transition-state theory on r2SCAN+rVV10 predicts that tricarbonyl(trimethylenemethane)ruthenium adsorbed on a full inhibitor layer of isopropanol (bound by iPrOH → C3H7O* + ½ H2; 5.0 per nm²), less one molecule per cell, on clean TiN(100) (1.78 nm² of surface per supercell) (remark: not checked against measurements; its electronic state is in doubt; with estimated vibrations) has a log10 of the rate constant of molecular desorption in s⁻¹ (150 °C) of 12.0.